Relaxed structures from a DFT study of a free-standing (112) film of 7 cation layers cut from tetragonal (P42/nmc) Hf0.5Zr0.5O2; indexed on a 3.6 × 3.6 × 5.2 Å cell, Hf and Zr in alternate planes, bare

They can include metastable forms, forms that only their symmetry keeps from distorting, and reference structures, such as a clean host or a free molecule. Many lattices were held, and may come from another functional. Learned potentials proposed many of the starting structures, and made any amorphous part.

A film (7 Hf, 28 O and 7 Zr atoms), relaxed in r2SCAN+rVV10:
42
Lattice="5.0625 0 0 0 7.2434 0 0 0 26.2" pbc="T T F"
O 1.777 2.149 6.979
O 4.211 5.061 7.247
Zr 2.654 0.576 7.765
Hf 2.741 3.824 7.781
O 1.78 5.883 7.753
O 4.041 2.24 7.872
Zr 0.117 5.581 8.91
O 4.218 0.105 9.069
O 1.269 3.708 9.268
O 1.658 0.848 9.489
Hf 5.03 2.068 9.595
O 3.767 4.078 9.67
O 1.062 5.82 10.904
O 3.802 1.786 11.147
Zr 2.281 4.194 11.196
Hf 2.292 0.392 11.457
O 1.196 2.353 11.532
O 3.476 6.001 11.56
O 3.501 3.832 12.862
O 0.993 0.17 13.036
Zr 4.823 2.246 13.099
Hf 4.722 5.868 13.121
O 0.986 4.317 13.162
O 3.507 0.657 13.351
O 1.191 2.136 14.67
Hf 2.283 4.088 14.742
O 3.455 5.731 14.662
Zr 2.269 0.297 15.005
O 3.8 2.709 15.06
O 1.03 5.92 15.281
O 3.757 0.417 16.534
Hf 5.021 2.421 16.613
O 1.65 3.645 16.71
O 1.261 0.781 16.934
O 4.215 4.383 17.144
Zr 0.105 6.154 17.29
O 4.029 2.25 18.336
Hf 2.731 0.665 18.423
Zr 2.643 3.912 18.436
O 1.773 5.852 18.443
O 4.204 6.675 18.953
O 1.761 2.341 19.221

A film (7 Hf, 28 O and 7 Zr atoms), relaxed in r2SCAN+rVV10:
42
Lattice="5.0625 0 0 0 7.2434 0 0 0 25.1" pbc="T T F"
O 1.292 1.997 6.98
O 3.677 5.626 7.021
O 3.725 2.292 7.178
O 1.254 5.881 7.268
Zr 2.431 0.356 7.379
Hf 2.575 3.977 7.397
Hf 0 2.158 8.685
O 3.863 0.29 8.811
Zr 5.003 5.768 8.791
O 1.217 3.827 8.867
O 1.353 0.537 9.125
O 3.739 4.064 9.074
O 4.27 1.975 10.601
O 0.905 5.575 10.616
Hf 2.747 0.638 10.817
Zr 2.409 4.243 10.845
O 3.553 6.017 10.95
O 1.684 2.386 11.095
O 1.332 0.207 12.336
O 3.859 3.908 12.383
Zr 0.146 2.274 12.55
Hf 5.003 5.896 12.551
O 3.86 0.641 12.718
O 1.331 4.341 12.766
O 1.68 2.162 14.01
O 3.55 5.775 14.148
Zr 2.409 0.306 14.256
Hf 2.746 3.912 14.283
O 4.267 2.573 14.499
O 0.904 6.217 14.486
O 3.741 0.485 16.026
O 1.354 4.012 15.977
O 1.219 0.719 16.237
O 3.864 4.26 16.288
Zr 5.006 6.024 16.315
Hf 0.003 2.39 16.412
Hf 2.579 0.573 17.705
Zr 2.434 4.189 17.722
O 1.26 5.908 17.837
O 3.73 2.257 17.922
O 1.297 2.549 18.12
O 3.684 6.169 18.08

A film (7 Hf, 28 O and 7 Zr atoms), relaxed in r2SCAN+rVV10:
42
Lattice="5.0625 0 0 0 7.2434 0 0 0 26" pbc="T T F"
O 1.818 2.256 6.976
O 4.188 5.363 7.282
Zr 2.65 0.659 7.735
O 1.758 5.958 7.67
O 4.084 2.287 7.815
Hf 2.8 3.972 7.767
Zr 0.177 5.802 8.943
O 1.36 3.811 9.255
O 3.952 0.193 9.361
O 1.42 0.765 9.357
Hf 4.998 2.253 9.579
O 3.883 4.231 9.574
O 3.503 2.17 10.938
O 1.055 5.836 10.927
Hf 2.458 0.411 11.235
Zr 2.453 4.072 11.237
O 1.075 2.345 11.417
O 3.466 5.919 11.545
Hf 5.025 5.894 12.815
O 3.806 3.841 12.938
O 1.303 0.221 12.985
O 3.829 0.667 13.042
O 1.315 4.369 13.124
Zr 0.079 2.284 13.212
O 1.677 2.268 14.445
O 4.059 5.799 14.612
Zr 2.66 0.515 14.794
Hf 2.669 4.107 14.814
O 4.071 2.343 15.125
O 1.646 5.988 15.161
O 1.256 3.899 16.458
Zr 0.119 5.897 16.494
O 3.712 0.171 16.673
O 1.18 0.794 16.701
O 3.772 4.311 16.772
Hf 4.955 2.387 17.091
O 1.079 5.919 18.226
Hf 2.506 0.278 18.262
Zr 2.349 4.191 18.315
O 3.38 2.167 18.383
O 0.912 2.862 18.772
O 3.368 5.925 19.024

A film (7 Hf, 28 O and 7 Zr atoms), relaxed in r2SCAN+rVV10:
42
Lattice="5.0625 0 0 0 7.2434 0 0 0 26" pbc="T T F"
O 3.34 5.843 6.979
O 0.885 1.666 7.231
O 3.351 2.356 7.618
Zr 2.32 0.334 7.688
Hf 2.478 4.246 7.741
O 1.05 5.849 7.775
Hf 4.927 2.138 8.911
O 3.742 0.213 9.231
O 1.152 3.731 9.302
O 3.684 4.351 9.33
O 1.226 0.624 9.544
Zr 0.091 5.869 9.509
O 1.622 5.779 10.838
O 4.045 2.184 10.877
Hf 2.64 0.414 11.189
Zr 2.634 4.008 11.209
O 4.033 5.965 11.39
O 1.652 2.253 11.556
Zr 0.052 2.238 12.785
O 1.284 0.153 12.879
O 3.8 3.854 12.966
O 1.274 4.301 13.012
O 3.777 0.683 13.063
Hf 4.994 5.871 13.191
O 3.431 5.849 14.457
O 1.041 2.179 14.584
Zr 2.422 0.452 14.764
Hf 2.425 4.112 14.768
O 3.465 2.35 15.071
O 1.021 5.926 15.075
O 3.852 0.289 16.429
Hf 4.966 2.268 16.424
O 1.386 3.759 16.645
O 3.919 4.327 16.64
O 1.329 0.709 16.745
Zr 0.146 5.961 17.059
Hf 2.768 0.546 18.234
O 4.052 2.234 18.188
Zr 2.618 3.86 18.266
O 1.728 5.807 18.334
O 4.157 6.399 18.719
O 1.783 2.262 19.021
